DFT results

According to PBEsol, strontium incorporated on the gadolinium sublattice (Sr_Gd) in pyrochlore Sn₂Gd₂O₇ (1 out of 8) has an a-axis length of 10.48 angstrom, an average of the 8 shortest interatomic distances from the doping site of 2.567 angstrom and a ΔV_atom/V_atom of 0.872 %.

According to r²SCAN+D3(BJ), an ultrathin sheet of TlLiCl₄ (C2/m) (3-layer) has an average electron effective mass of 0.51 m₀.